Task: estimate the r²SCAN result for NbW (Cmmm).
Answer: resistivity at 300 K of a square wire 8 nm wide in r2SCAN 16.5 μΩ cm

Q: What does r²SCAN give for LaAuSiH (P-3m1)?
A: The resistivity at 300 K of a square wire 8 nm wide in r2SCAN is 76.5 μΩ cm.

Task: estimate the r²SCAN result for LaRu₂P₂ (I4/mmm, No. 139).
Answer: resistivity at 300 K of a square wire 8 nm wide in r2SCAN 32.0 μΩ cm

Task: estimate the r²SCAN result for NiPtCuGa (P4/nmm).
Answer: resistivity at 300 K of a square wire 8 nm wide in r2SCAN 15.3 μΩ cm

Task: estimate the r²SCAN result for Hf₂GeSiTe₂ (P-4m2, No. 115).
Answer: resistivity at 300 K of a square wire 8 nm wide in r2SCAN 32.1 μΩ cm

Q: What does r²SCAN give for RbNi₂P₂ (I4/mmm, No. 139)?
A: The resistivity at 300 K of a square wire 8 nm wide in r2SCAN is 28.2 μΩ cm.

Task: estimate the r²SCAN result for LiNiSb (F-43m, No. 216).
Answer: resistivity at 300 K of a square wire 8 nm wide in r2SCAN 18.2 μΩ cm

Q: What does r²SCAN give for L12 TiZn₃?
A: The resistivity at 300 K of a square wire 8 nm wide in r2SCAN is 28.5 μΩ cm.

Task: estimate the r²SCAN result for NbV₂ (Fd-3m, No. 227).
Answer: resistivity at 300 K of a square wire 8 nm wide in r2SCAN 114.3 μΩ cm

Q: What does r²SCAN give for SrPd2As2 (I4/mmm)?
A: The resistivity at 300 K of a square wire 8 nm wide in r2SCAN is 30.5 μΩ cm.

Task: estimate the r²SCAN result for HfBCl (P-3m1).
Answer: resistivity at 300 K of a square wire 8 nm wide in r2SCAN 36.4 μΩ cm

Task: estimate the r²SCAN result for Ti2InB2 (P-6m2).
Answer: resistivity at 300 K of a square wire 8 nm wide in r2SCAN 23.6 μΩ cm

Task: estimate the r²SCAN result for Cu3Au-type ScPt₃.
Answer: resistivity at 300 K of a square wire 8 nm wide in r2SCAN 26.8 μΩ cm

Q: What does r²SCAN give for SrMg4Ga (Cmcm)?
A: The resistivity at 300 K of a square wire 8 nm wide in r2SCAN is 22.0 μΩ cm.

Task: estimate the r²SCAN result for rock-salt yttrium arsenide.
Answer: resistivity at 300 K of a square wire 8 nm wide in r2SCAN 132.9 μΩ cm and product of density and phonon-limited resistivity at 300 K 196.2 μΩ cm g/cm³

Q: What does r²SCAN give for ThIrSn (P-62m)?
A: The resistivity at 300 K of a square wire 8 nm wide in r2SCAN is 47.5 μΩ cm.